r2SCAN meta-GGA predicts that an O-on-N substitution in h-boron nitride (P63/mmc, #194) (net magnetization 0 μB (q = +1), 1 μB (q = 0)) (remark: such barriers missed their lab check, and real ones can be far lower) has a classical hole capture barrier at charge 0 from the configuration coordinate diagram of 1.35 eV.

r2SCAN meta-GGA predicts that an O-site vacancy adjacent to a Li-on-Ga substitution in β-gallium sesquioxide (C2/m, #12) (mean bond lengths 1.91 Å to the 3 Ga neighbours of the O site and 2.00 Å to the 6 O neighbours of the Ga site, net magnetization 1 μB at charge -1 and 0 μB at charge -2, metastable configuration of charge -2) (remark: one charge is never the lowest (negative U); such barriers missed their lab check, and real ones can be far lower) has a classical barrier for electron capture at charge state -1 (configuration-coordinate diagram) of 0.21 eV and a non-radiative electron-capture barrier by Marcus theory, starting from charge state -1 of 0.18 eV.

r2SCAN meta-GGA gives a Li-on-Ga substitution adjacent to a B-on-Ga substitution in gallium mononitride (M_tot = 1 μ_B at q = +1, M_tot = 0 μ_B at q = 0, metastable state at q = 0) (remark: the same atoms are lower as another defect; the spin is unsure; the carrier changes its orbital on the way; from an extrapolated curve; such barriers missed their lab check, and real ones can be far lower) a classical hole capture barrier at charge 0 from the configuration coordinate diagram of 0.01 eV.

HSE06 hybrid DFT predicts that a Zn-site vacancy adjacent to a Sn-on-In substitution in indium gallium zinc oxide (P2/m, #10) (cations ordered, In site, first shell of 6 O with mean distance 2.19 Å, m_tot = 1 μB at q = 0 and 0 μB at q = -1) (remark: one charge is never the lowest (negative U); the carrier changes its orbital on the way; such barriers missed their lab check, and real ones can be far lower) has a classical barrier for electron capture at charge state 0 (configuration-coordinate diagram) of 0.10 eV, a non-radiative electron-capture barrier by Marcus theory, starting from charge state 0 of 0.24 eV and a ΔEb for h⁺ capture (Marcus), initial charge state -1 of 0.02 eV.